Simulation summary

[DFT (PBE)] FePd (R-3m, No. 166), neutral vacant Fe site, supercell size: 32 atoms: density of states within about 0.4 eV of the Fermi level = 1.000 states/eV per atom, spin polarisation near the Fermi level = -64.62 %, net spin moment of the cell = 48.52 μB, largest spin moment on one atom = 3.018 μB
[DFT (PBEsol)] Zr2AlC MAX phase (P63/mmc): density of states within about 0.4 eV of the Fermi level = 0.405 states/eV per atom